crystal, symmetry, system, method, remark, result, lab value
NiAs-type SnCu, P63/mmc, "Zn substituting for Cu, 1 in 16", PET-OMat-S (machine-learned potential), -, energy of substitution 0.16 eV, -
Al3CuAg, P3m1, -, DFT (LDA), -, density of states N(E) averaged over approximately EF ± 0.2 eV 0.306 states/eV per atom, -
Zr4HfC2N3, Cm, -, DFT-PBE, -, density of states N(E) averaged over approximately EF ± 0.4 eV 0.252 states/eV per atom, -
PdPtGe2 (010) surface, Pmn21, 11.4 Å film, DFT-r2SCAN, doubtful: it includes the strain energy of another functional's geometry, surface energy γ 1.42 J/m^2, -
theta-Al2O3 (100) surface, -, 17.4 Å film, HSE06@PBE, -, ionization potential 8.22 eV, -
MoZr2WSe8, Pmm2, -, PET-OMAD-S (machine-learned potential), doubtful: it includes the strain energy of another functional's geometry, E_f -0.85 eV per atom, -
Zr4C3N (11-20) surface, R-3m, 6.6 Å film, DFT-r2SCAN, -, density of states N(E) averaged over approximately EF ± 0.2 eV 0.341 states/eV per atom, -
ordered Sb2Se1.5S1.5, C2/m, -, PET-MAD-S 1.6+D3(BJ) (machine-learned potential), -, mean atomic volume 25.7 A^3/atom, -
D019 Fe3Sn, P63/mmc, "Zn substituting for Sn, 25% Zn", DFT-PBEsol, -, density of states N(E) averaged over approximately EF ± 0.4 eV 0.743 states/eV per atom; spin polarization around the Fermi energy -28.04 %; net magnetic moment of the simulation cell (spin only) 27.12 Bohr magnetons; highest spin moment of any atom 2.326 Bohr magnetons, -
TaScC2, R-3m, "W_Ta, 1 in 7", PET-OMAD-S (machine-learned potential), -, energy of substitution 1.10 eV, -
PbF2 (001) surface, P41212, 12.1 Å film, DFT-PBEsol, -, surface energy γ 0.32 J/m^2, -
GeSb2Te4, R-3m, "neutral Ge-on-Te antisite (next to 3 Sb and 3 Te), 28-atom cell, from the pure elements", SCAN, doubtful: it includes the strain energy of another functional's geometry, energy of formation 0.25 eV, -
Li4NF, I41/a, -, DFT-PBEsol, -, E_f -1.26 eV per atom, -
Ni2Pt, P-3m1, "Al_Ni, 25% Al", DFT (LDA), -, density of states N(E) averaged over approximately EF ± 0.4 eV 1.159 states/eV per atom; spin polarization around the Fermi energy -37.67 %; net magnetic moment of the simulation cell (spin only) 1.36 Bohr magnetons; highest spin moment of any atom 0.701 Bohr magnetons, -
Au (111) surface, -, 11.8 Å film, DFT-PBEsol, -, surface energy γ 1.00 J/m^2, Au (Fm-3m): mean surface energy 1.35 J/m² (solid-vapor)
Al3AsSb2, Cm, "neutral Al vacancy (next to 1 As and 3 Sb), 30-atom cell", DFT-PBE, -, net magnetic moment of the simulation cell (spin only) 0.969 Bohr magnetons; highest spin moment of any atom 0.131 Bohr magnetons, -